DFT results

BiSb5Se4S2Te3 (No. 1) / vdW-DF-C09 (remark: doubtful: it includes the strain energy of another functional's geometry) / E_mix (ref. Bi6Se4S2Te3 and Sb6Se4S2Te3, both P-1) -2.841 meV per atom